First-principles data

Formula & Space group & Functional & Volume per atom [A^3/atom] \\
\hline
Tm2GeO5 & Pnma & r2SCAN meta-GGA & 12 \\
Tl$_2$TiO$_5$ & Pnma & HSE06 hybrid DFT & 13 \\
Nd$_3$Mn$_4$Sn$_4$ & Immm & r2SCAN meta-GGA & 24 \\
TiW2In & P4/nmm & r2SCAN meta-GGA & 18 \\